With r²SCAN+rVV10 shifted to the HSE06 gap, we obtain for PbBi2O4 (space group C2/m) an energy at which direct absorption first reaches 1 per micrometre of 2.95 eV, a theoretical absorption threshold measured from the band-gap energy of 0.07 eV, an energy at which direct absorption first reaches 10 per micrometre of 3.68 eV, an optical absorption coefficient for vertical transitions at a wavelength of 589 nm of 0.00 per μm and an ideal PCE at 0.5 μm absorber thickness (direct transitions only) of 5.0 %.
With r²SCAN shifted to the HSE06 gap, we obtain for LaAuO2 (space group P6_3/mmc, no. 194) a long-wavelength refractive index of 2.14, an ion-clamped dielectric constant of 4.59, a RI at 589 nm of 2.22, a Δn(λ → ∞) of 0.047, a refractive-index anisotropy at 589 nm of 0.071 and a Vd of 19.
With r2SCAN, we obtain for K2SmYO4 (space group P2/m, no. 10) a ΔE(VB1–VB2) of 0.00 eV.
With r²SCAN+rVV10, we obtain for In2Sn2Se5 (space group C2/m, no. 12) an EFG tensor eigenvalue Vzz for In of -11.8 ×10²¹ V/m², an indium electric field gradient (EFG) asymmetry parameter of 0.35, a magnitude of CQ(In) of 220 MHz, a highest NQR transition frequency for In of 36.3 MHz, an EFG tensor eigenvalue Vzz for Sn of 1.12 ×10²¹ V/m² and a tin electric field gradient (EFG) asymmetry parameter of 0.34.